compound & system & method & surface energy [J/m2] \\
\hline
vacancy-ordered double perovskite cesium tellurium bromide(111) & d$_{slab}$ = 18.8 Å & r2SCAN & 0.08 \\